| Compound | Symmetry | System | Method | Mean outward shift of the defect site's first shell of neighbours [Å] | Largest shift of a host atom [Å] |
|---|---|---|---|---|---|
| wurtzite cadmium telluride | P63mc | neutral Te monovacancy (VTe), 36-atom cell | DFT-PBEsol | -0.359 | 1.308 |
| FeNiP | P-62m | neutral antisite Fe on the P sublattice (FeP) (next to 3 Fe and 6 Ni), 27-atom cell | DFT-PBE | 0.068 | 0.096 |